HSE06 predicts that C7H11NNiO8 (P-1) has a size of the largest magnetic moment inside any nickel atomic sphere of 1.75 Bohr magnetons.
HSE06 gives Na2ScCrF8 (Cmmm) a size of the largest magnetic moment inside any chromium atomic sphere of 2.40 Bohr magnetons.
HSE06 gives V3O5F3 (No. 9) a size of the largest magnetic moment inside any vanadium atomic sphere of 0.74 Bohr magnetons and a size of the largest magnetic moment inside any oxygen atomic sphere of 0.11 Bohr magnetons.
HSE06 gives K2SrOsO5 (No. 71) a size of the largest magnetic moment inside any osmium atomic sphere of 0.84 Bohr magnetons.
HSE06 predicts that Na3VBr6 (No. 5) has a size of the largest magnetic moment inside any vanadium atomic sphere of 1.86 Bohr magnetons.
HSE06 predicts that Rb2Cu3PdF12 (No. 166) has a size of the largest magnetic moment inside any copper atomic sphere of 0.82 Bohr magnetons.
HSE06 gives MnGaMoO6 (No. 102) a size of the largest magnetic moment inside any manganese atomic sphere of 2.76 Bohr magnetons and a size of the largest magnetic moment inside any molybdenum atomic sphere of 0.52 Bohr magnetons.
HSE06 predicts that Ni2CoPdTe6 (No. 146) has a size of the largest magnetic moment inside any cobalt atomic sphere of 1.36 Bohr magnetons and a size of the largest magnetic moment inside any nickel atomic sphere of 1.00 Bohr magnetons.